{"formula": "orthorhombic AlBN₂", "sg": "Amm2, #38", "case": "under 3 GPa pressure", "xc": "HSE06@PBE", "calculated band gap [eV]": 4.47}